First-principles data

Task: estimate the PBEsol result for a Ge atom occupying a B lattice site (Ge(B)) in Ba4B2N4O (space group Cmce) (1 in every 8 substituted).
Answer: total spin moment per cell 1 Bohr magnetons and max. atomic spin moment ms 0.217 Bohr magnetons